HfN(100) slab with Hf/N termination carrying adsorbed Hf(N(CH3)2)3 / RPBE//rev-vdW-DF2 (remark: the same calculation in rev-vdW-DF2 missed its lab check; the program warned about an electronic state) / formation energy (against Hf(s), CH4(g), NH3(g) and H2(g)): 5.21 eV
CH3C(CH2)(CH3)NH2 adsorbed on the Rh(111) surface / RPBE//rev-vdW-DF2 (remark: the same calculation in rev-vdW-DF2 missed its lab check) / formation energy (against CH4(g), NH3(g) and H2(g)): 3.66 eV
interstitial fluorine in low-density amorphous InGaZnO4 (5.24 g/cm³), at a site where it rests at charge -1 as a fluoride ion, with F bonded to Zn at 1.96 Å, Zn at 2.07 Å, Fermi level at the conduction band minimum, against ½F2 / HSE06 (relaxed in HSE06) (remark: a learned potential made the glass; not checked against measurements; one site in one model) / formation energy (charge -1): -3.47 eV
F-doped amorphous In-Ga-O (one F_O, In:Ga = 1:1), at an O site originally bonded to Ga at 1.83 Å, In at 2.11 Å, In at 2.16 Å, Fermi level at the conduction band minimum, against ½F2 and ½O2 / HSE06 (relaxed in HSE06) (remark: a learned potential made the glass; not checked against measurements; one site in one model; includes a lasting rearrangement of the glass) / formation energy (charge -1): 0.48 eV